First-principles data

| Formula | Symmetry | System | measured | Functional | Remark | Result |
|---|---|---|---|---|---|---|
| Sn3SeTe2 | P-3m1 | -1.2% equibiaxial strain in (0001) | - | GGA-PBEsol | - | cell length a 4.312 angstrom; lattice constant c 10.82 angstrom; density 6.576 g/cc; average nearest-neighbor distance 3.052 angstrom; shortest Te nearest-neighbour distance 3.120 angstrom; maximum first-shell bond length around tellurium 3.124 angstrom |
| In5GaN6 | Pmm2 | +4.5% equibiaxial strain in (001) | - | GGA-PBE | - | cell length a 3.661 angstrom; b-axis lattice constant 11.03 angstrom; lattice constant c 4.665 angstrom; density 6.414 g/cc; average nearest-neighbor distance 2.135 angstrom; shortest N nearest-neighbour distance 1.996 angstrom |
| Ca2ScNbO6 | P4/mmm | - | - | GGA-PBE | - | cell length a 4.027 angstrom; lattice constant c 8.114 angstrom; density 3.962 g/cc; average nearest-neighbor distance 2.119 angstrom |
| elpasolite (K2NaAlF6) | - | +1.5% equibiaxial strain in (111) | unstrained K2NaAlF6 (cubic Fm3m elpasolite, Fm-3m): a = 8.119 Å (X-ray diffraction); unstrained K2NaAlF6 (elpasolite, Fm-3m): density = 3.002 g/cm³ (calculated from X-ray cell) | GGA-PBE | - | cell length a 8.314 angstrom; density 2.800 g/cc; average nearest-neighbor distance 2.102 angstrom; shortest F nearest-neighbour distance 1.843 angstrom; maximum first-shell bond length around fluorine 1.843 angstrom; strain perpendicular to the (111) plane -1.002 % |
| Pb2SeTe | Pmc2_1 | - | - | GGA-PBEsol | - | cell length a 4.341 angstrom; b-axis lattice constant 7.539 angstrom; lattice constant c 7.837 angstrom; density 8.040 g/cc; average nearest-neighbor distance 3.001 angstrom |
| ZnCdSi2O6 | Cm | -0.75% biaxial strain in the (010) plane | - | GGA-PBEsol | - | cell length a 11.45 angstrom; b-axis lattice constant 2.850 angstrom; lattice constant c 5.923 angstrom; density 5.750 g/cc; average nearest-neighbor distance 1.818 angstrom; shortest Zn nearest-neighbour distance 1.927 angstrom |
| TaNbCN | P63mc | +1.6% biaxial strain in the (0001) plane | - | GGA-PBEsol | - | cell length a 3.150 angstrom; lattice constant c 10.43 angstrom; density 11.11 g/cc; average nearest-neighbor distance 2.196 angstrom; shortest N nearest-neighbour distance 2.286 angstrom; maximum first-shell bond length around nitrogen 2.342 angstrom |
| W3MoTeSe7 | Pm | -3% biaxial strain in the (001) plane | - | PBE+D3(BJ) | - | cell length a 5.800 angstrom; b-axis lattice constant 3.200 angstrom; lattice constant c 13.13 angstrom; density 9.052 g/cc; average nearest-neighbor distance 2.545 angstrom; shortest Se nearest-neighbour distance 2.498 angstrom |
| NbP | P-6m2 | -1.5% equibiaxial strain in (0001) | unstrained NbP (tetragonal, I41md): density = 6.5 g/cm³ (298 K) | GGA-PBEsol | - | cell length a 3.242 angstrom; lattice constant c 3.358 angstrom; density 6.731 g/cc; average nearest-neighbor distance 2.514 angstrom; shortest P nearest-neighbour distance 2.514 angstrom; maximum first-shell bond length around phosphorus 2.514 angstrom |
| WMo2CrN4 | P3m1 | -0.5% biaxial strain in the (0001) plane | - | GGA-PBE | doubtful | cell length a 2.827 angstrom; lattice constant c 11.13 angstrom; density 10.43 g/cc; average nearest-neighbor distance 2.120 angstrom; shortest Mo nearest-neighbour distance 2.146 angstrom; maximum first-shell bond length around molybdenum 2.240 angstrom |
| TlSbI4 | Cmmm | - | - | GGA-PBEsol | - | cell length a 10.90 angstrom; b-axis lattice constant 11.06 angstrom; lattice constant c 4.421 angstrom; density 5.194 g/cc; average nearest-neighbor distance 3.056 angstrom |
| ZrAl | P4/mmm | -1.6% [001] uniaxial strain | unstrained ZrAl (Cmcm): density = 5.02 g/cm³ (X-ray density, Guinier X-ray diffraction) | r²SCAN | - | cell length a 3.053 angstrom; lattice constant c 4.098 angstrom; density 5.139 g/cc; average nearest-neighbor distance 2.976 angstrom; shortest Zr nearest-neighbour distance 2.976 angstrom; maximum first-shell bond length around zirconium 3.053 angstrom |
| InGa2AlSb4 | Pmm2 | - | - | GGA-PBEsol | - | cell length a 4.404 angstrom; b-axis lattice constant 4.408 angstrom; lattice constant c 12.44 angstrom; density 5.283 g/cc; average nearest-neighbor distance 2.680 angstrom; shortest Sb nearest-neighbour distance 2.659 angstrom |
| AlCo3 | P-6m2 | 20 GPa | - | GGA-PBEsol | - | cell length a 2.492 angstrom; lattice constant c 7.567 angstrom; density 8.317 g/cc; average nearest-neighbor distance 2.366 angstrom; mean distance d_avg of the 12 nearest atoms from the Al site 2.445 angstrom |
| Ir | - | -0.75% equibiaxial strain in (111) | unstrained Ir (Fm-3m): density = 22.5 g/cm³ (given as specific gravity); unstrained Ir (fcc, Fm-3m): a = 3.84 Å (298 K) | GGA-PBE | - | cell length a 3.856 angstrom; density 22.26 g/cc; average nearest-neighbor distance 2.716 angstrom; shortest Ir nearest-neighbour distance 2.716 angstrom; maximum first-shell bond length around iridium 2.738 angstrom; strain perpendicular to the (111) plane 0.415 % |
| Al3NPSb | P3m1 | - | - | GGA-PBEsol | - | cell length a 3.675 angstrom; lattice constant c 9.699 angstrom; density 3.626 g/cc; average nearest-neighbor distance 2.179 angstrom; shortest Al nearest-neighbour distance 1.863 angstrom; maximum first-shell bond length around aluminum 2.379 angstrom |